Simulation summary

Compound  Symmetry  Functional  Remark  Result
MgRhIr2  Imma  r2SCAN meta-GGA  -  atomic volume 14.3 A^3/atom
Nb5Mo4Pd  P4/mmm  r2SCAN meta-GGA  metallic, and in good metals electrons carry most of the heat  bulk-to-shear modulus ratio 3.37; longitudinal elastic wave velocity (vl) 5.63 km/s; transverse speed of sound 2.59 km/s; mean sound speed 2.92 km/s; T_Debye 340 K; minimal lattice thermal conductivity (k_min) 0.92 W/(m K)